First-principles data

LaGd2Mg3Ir2Pt (Amm2) by DFT-r2SCAN -> ⟨q_Bader⟩(La) 1.31 e, ⟨q_Bader⟩(Gd) 1.45 e, ⟨q_Bader⟩(Mg) 1.44 e, ⟨q_Bader⟩(Ir) -2.62 e, ⟨q_Bader⟩(Pt) -3.29 e
ordered Mg0.75Zn0.25Pd3 (P4/mmm) by DFT-r2SCAN -> ⟨q_Bader⟩(Mg) 1.62 e, ⟨q_Bader⟩(Pd) -0.45 e, ⟨q_Bader⟩(Zn) 0.58 e
C20H44N4NiO4P2S4 (P-1) by r²SCAN+rVV10 -> ⟨q_Bader⟩(N) -1.49 e, ⟨q_Bader⟩(H) 0.05 e, ⟨q_Bader⟩(Ni) 0.74 e, ⟨q_Bader⟩(C) 0.22 e, ⟨q_Bader⟩(P) 3.33 e, ⟨q_Bader⟩(O) -1.36 e
C6H5Cl2N (P21/c) by r²SCAN+rVV10 -> ⟨q_Bader⟩(C) 0.11 e, ⟨q_Bader⟩(H) 0.22 e, ⟨q_Bader⟩(N) -1.24 e, ⟨q_Bader⟩(Cl) -0.27 e
K2TlNbO4 (Fmm2) by DFT-r2SCAN -> ⟨q_Bader⟩(K) 0.85 e, ⟨q_Bader⟩(Tl) 0.71 e, ⟨q_Bader⟩(Nb) 2.62 e, ⟨q_Bader⟩(O) -1.26 e
Fe2NiPd9 (P4/mmm) by DFT-r2SCAN -> ⟨q_Bader⟩(Fe) 0.85 e, ⟨q_Bader⟩(Ni) 0.38 e, ⟨q_Bader⟩(Pd) -0.23 e
LaH2I3 (C2/m) by r²SCAN+rVV10 -> ⟨q_Bader⟩(La) 1.89 e, ⟨q_Bader⟩(H) -0.01 e, ⟨q_Bader⟩(I) -0.62 e
La5AuTe4 (I4/m) by r²SCAN+rVV10 -> ⟨q_Bader⟩(La) 1.53 e, ⟨q_Bader⟩(Au) -1.96 e, ⟨q_Bader⟩(Te) -1.42 e
ZnP (P-1) by DFT-r2SCAN -> ⟨q_Bader⟩(Zn) 0.64 e, ⟨q_Bader⟩(P) -0.64 e
InO(OH) (Pmn21) by DFT-r2SCAN -> ⟨q_Bader⟩(In) 1.98 e, ⟨q_Bader⟩(O) -1.30 e, ⟨q_Bader⟩(H) 0.63 e
BiCoSnO5 (C2/c) by r²SCAN+U -> ⟨q_Bader⟩(Bi) 2.02 e, ⟨q_Bader⟩(Co) 1.64 e, ⟨q_Bader⟩(Sn) 2.59 e, ⟨q_Bader⟩(O) -1.25 e
RbSb(SO4)2 (R32) by DFT-r2SCAN -> ⟨q_Bader⟩(Rb) 0.92 e, ⟨q_Bader⟩(Sb) 2.20 e, ⟨q_Bader⟩(S) 4.05 e, ⟨q_Bader⟩(O) -1.40 e
HfTiCu2Ge4 (P4mm) by DFT-r2SCAN -> ⟨q_Bader⟩(Hf) 1.56 e, ⟨q_Bader⟩(Ti) 1.35 e, ⟨q_Bader⟩(Cu) -0.16 e, ⟨q_Bader⟩(Ge) -0.65 e
TiP2S8 (P-4n2) by r²SCAN+rVV10 -> ⟨q_Bader⟩(Ti) 1.78 e, ⟨q_Bader⟩(P) 1.64 e, ⟨q_Bader⟩(S) -0.63 e
C4H7Cl3O (P21/c) by r²SCAN+rVV10 -> ⟨q_Bader⟩(C) 0.31 e, ⟨q_Bader⟩(H) 0.08 e, ⟨q_Bader⟩(O) -1.22 e, ⟨q_Bader⟩(Cl) -0.19 e
LaZnInSe3 (P21/m) by r²SCAN+rVV10 -> ⟨q_Bader⟩(La) 1.82 e, ⟨q_Bader⟩(Zn) 0.81 e, ⟨q_Bader⟩(In) 0.62 e, ⟨q_Bader⟩(Se) -1.08 e
Ca3B2N4 (Immm) by DFT-r2SCAN -> ⟨q_Bader⟩(Ca) 1.54 e, ⟨q_Bader⟩(B) 2.05 e, ⟨q_Bader⟩(N) -2.18 e
BaPd3Sb2 (C2/m) by DFT-r2SCAN -> ⟨q_Bader⟩(Ba) 1.30 e, ⟨q_Bader⟩(Pd) -0.40 e, ⟨q_Bader⟩(Sb) -0.05 e
C10H10Li2O8S2 (P21/c) by r²SCAN+rVV10 -> ⟨q_Bader⟩(Li) 0.91 e, ⟨q_Bader⟩(H) 0.31 e, ⟨q_Bader⟩(C) -0.05 e, ⟨q_Bader⟩(O) -1.40 e, ⟨q_Bader⟩(S) 3.39 e
Ca4IrSn (C2/c) by DFT-r2SCAN -> ⟨q_Bader⟩(Ca) 1.24 e, ⟨q_Bader⟩(Ir) -2.36 e, ⟨q_Bader⟩(Sn) -2.62 e
CaP3 (C2/m) by DFT-r2SCAN -> ⟨q_Bader⟩(Ca) 1.46 e, ⟨q_Bader⟩(P) -0.49 e
Cu2SiSe3 (Cc) by DFT-r2SCAN -> ⟨q_Bader⟩(Cu) 0.42 e, ⟨q_Bader⟩(Si) 1.96 e, ⟨q_Bader⟩(Se) -0.94 e
Zr4RhCd (P4/mmm) by DFT-r2SCAN -> ⟨q_Bader⟩(Zr) 0.69 e, ⟨q_Bader⟩(Rh) -1.75 e, ⟨q_Bader⟩(Cd) -1.01 e
NaGe(CO3)(PO4) (P21/m) by DFT-r2SCAN -> ⟨q_Bader⟩(Na) 0.91 e, ⟨q_Bader⟩(Ge) 2.65 e, ⟨q_Bader⟩(C) 2.32 e, ⟨q_Bader⟩(P) 3.92 e, ⟨q_Bader⟩(O) -1.40 e